DFT results

SiTe2 (silicon ditelluride) (I4/mcm, No. 140), at 4.5 GPa | r2SCAN meta-GGA | volume change: -8.183 %
scandium aluminum nitride Sc6AlN7 (I4/mmm, No. 139), at 1.5 GPa | r2SCAN meta-GGA | volume change: -0.685 %